First-principles data

At the rev-vdW-DF2 level, O_Cu in Cu(100) (site depth 1.8 Å) (O displaced from the lattice site after relaxation) (remark: this method missed its lab check on pure metals; metastable, as the impurity lies over 1 eV lower away from the site) shows a substitution energy (O taken from gaseous H2O minus H2, Cu returned to solid Cu) of 2.50 eV and a segregation energy (from the like site 5.4 Å deep, negative if this site is favored) of -0.05 eV.
At the r2SCAN+rVV10 on rescaled rev-vdW-DF2 geometries level, the Si-terminated tetragonal MoSi$_2$(112) surface with one Si atom at 4.4 Å depth replaced by Ge (remark: the same calculation in rev-vdW-DF2 missed its lab check on pure metals) shows a substitution energy (Ge taken from solid Ge, Si returned to solid Si) of 0.61 eV.
At the RPBE on rescaled rev-vdW-DF2 geometries level, substitutional Pt at the Ta site 3.3 Å below the Si-terminated TaSi$_2$(10$\bar{1}$2) surface (remark: the same calculation in rev-vdW-DF2 missed its lab check on pure metals) shows a substitution energy (Pt taken from solid Pt, Ta returned to solid Ta) of 1.15 eV and a segregation energy (from the like site 4.2 Å deep, negative if this site is favored) of -0.45 eV.
At the BEEF-vdW on rescaled rev-vdW-DF2 geometries level, Si in place of one W atom 3.1 Å below the W(100) surface (remark: the same calculation in rev-vdW-DF2 missed its lab check on pure metals) shows a substitution energy (Si taken from solid Si, W returned to solid W) of 0.43 eV and a segregation energy (from the like site 4.6 Å deep, negative if this site is favored) of -0.48 eV.